DFT results

Task: estimate the r²SCAN+D4 result for Li14Pt5B10C10 [R-3m].
Answer: enthalpy of formation -0.45 eV/atom

Q: What does DFT-r2SCAN give for chalcopyrite InLiSe2 [I-42d, tetragonal]?
A: The enthalpy of formation is -1.05 eV/atom.

Task: estimate the r²SCAN+U+rVV10 result for Cu13O7 [P-1, triclinic].
Answer: enthalpy of formation -0.56 eV/atom

Q: What does DFT-r2SCAN give for AgPt3Sn4 [P63/mmc, hexagonal]?
A: The enthalpy of formation is -0.42 eV/atom.